Simulation summary

1. intermetallic NbIr3 (P63/mmc, No. 194): MVS electronic DOS in a window of about ±0.4 eV centered on the Fermi energy 0.373 states/eV per atom
2. intermetallic RhPb2 (Cmce, No. 64): optPBE-vdW (remark: doubtful: it includes the strain energy of another functional's geometry) formation enthalpy -0.03 eV/atom
3. lutetium tantalum niobium oxide (Lu2TaNbO8) (C2, No. 5), periodic 1/1 multilayer: TPSS (remark: doubtful: it includes the strain energy of another functional's geometry) formation enthalpy -3.24 eV/atom
4. CuPdAu2Ni2Sn4 (P3m1, No. 156), periodic 1/1 multilayer: PBEsol formation enthalpy -0.21 eV/atom